DFT results

Calculations on MnGeSe₃ [#148] with r2SCAN+rVV10 yield a bulk elastic modulus of 37 GPa.
Calculations on Co3(PO4)2·H2O [P21/c] with r2SCAN+U yield a bulk elastic modulus of 73 GPa.
Calculations on C₄H₁₄F₆N₂O₆P₂U₂ [#14] with r2SCAN+rVV10 yield a bulk elastic modulus of 45 GPa.
With r²SCAN, we obtain for KHC3O2 [P21/c] a bulk elastic modulus of 23 GPa.
Calculations on bismuth(III) arsenate (BiAsO₄) [#14] with r²SCAN yield a bulk elastic modulus of 87 GPa.
Calculations on Zn2RhF8 [C2/m] with r²SCAN yield a bulk elastic modulus of 77 GPa.
Calculations on Au₄SiP₈ [#88] with r²SCAN yield a bulk elastic modulus of 78 GPa.
Calculations on La₅Sn₂OSe [#123] with r2SCAN+rVV10 yield a bulk elastic modulus of 65 GPa.
Calculations on La6YMg5 [Cmmm] with r²SCAN yield a bulk elastic modulus of 33 GPa.
With r²SCAN, we obtain for PdPt₅ [#123] a bulk elastic modulus of 248 GPa.
With r²SCAN, we obtain for Y₅Ag [#12] a bulk elastic modulus of 43 GPa.
Calculations on Ca4YZn5 [P4/mmm] with r²SCAN yield a bulk elastic modulus of 41 GPa.
With r²SCAN, we obtain for RbSO₄F [#2] a bulk elastic modulus of 19 GPa.
With r2SCAN+rVV10, we obtain for C₁₂H₈CdN₁₀S₂ [#41] a bulk elastic modulus of 15 GPa.
Calculations on MgPd₄ [#87] with r²SCAN yield a bulk elastic modulus of 151 GPa.
Calculations on VFe₃Ni₄ [#139] with r²SCAN yield a bulk elastic modulus of 192 GPa.
Calculations on Ca₂Co₂RhIr₂B₄ [#69] with r²SCAN yield a bulk elastic modulus of 182 GPa.
Calculations on SmNiSi₂ [#63] with r²SCAN yield a bulk elastic modulus of 127 GPa.
Calculations on NaSnSb [P63mc] with r2SCAN+rVV10 yield a bulk elastic modulus of 27 GPa.
With r²SCAN, we obtain for Mg₅Rh₂ [#166] a bulk elastic modulus of 72 GPa.
Calculations on TiNbP [#62] with r²SCAN yield a bulk elastic modulus of 183 GPa.
Calculations on WOF₃ [#19] with r2SCAN+U yield a bulk elastic modulus of 37 GPa.
With r²SCAN, we obtain for Cu2MgSiTeSe3 [Cm] a bulk elastic modulus of 62 GPa.
With r²SCAN, we obtain for YMo₆Se₄S₄ [#1] a bulk elastic modulus of 65 GPa.
With r²SCAN, we obtain for Zr₃Ag₅ [#123] a bulk elastic modulus of 102 GPa.
Calculations on Sr₂Ni₄GaGe₃ [#115] with r²SCAN yield a bulk elastic modulus of 94 GPa.
Calculations on LaCu₂Si [#166] with r²SCAN yield a bulk elastic modulus of 94 GPa.
Calculations on ScHfW₄ [#216] with r²SCAN yield a bulk elastic modulus of 211 GPa.
With r²SCAN, we obtain for La2AlSn [P21/m] a bulk elastic modulus of 55 GPa.
With r²SCAN, we obtain for LaTiSi [P4/nmm] a bulk elastic modulus of 63 GPa.
With r²SCAN, we obtain for NaLuPd₆O₈ [#200] a bulk elastic modulus of 182 GPa.
Calculations on WO(SO₄)₂ [#14] with r2SCAN+rVV10 yield a bulk elastic modulus of 18 GPa.